DFT results

Compound  Symmetry  Method  Remark  Electron band mass [m0]
BiCaBaBr  R-3m  r²SCAN  -  0.67
AlGaIn2Sb4  I-42m  r²SCAN  -  0.04
AsSe3S2F  P1  LDA  -  0.60
MgCd2BiClI2  Pm  EV93  -  0.15
LaAg2InO4  P-3m1  r²SCAN+D3(BJ)-ATM  -  0.39
KTlSn2Br6  R3  HSE06  -  0.56
BeHgCd2S4  Pmm2  r²SCAN  -  0.18
IrNbHf2O8  Cmm2  LDA  doubtful  0.66
Cu3Rb2KP2  R-3m  r²SCAN  -  0.49
InSr2NaI6  R3  GAM  -  0.78
HfK2I6  R-3  r²SCAN+D3(BJ)  doubtful  1.31
Ca6ZrSe8  Fm-3m  PBEsol  -  0.57
Au4K6BrCl  I4/mmm  BEEF-vdW  -  0.35
ScHg2AgSe3S  Cm  AM05  -  0.21
TiInAlZnO6  R3  LDA+U  -  0.67
Sn2As2STe4  P-3m1  LAK  doubtful  0.15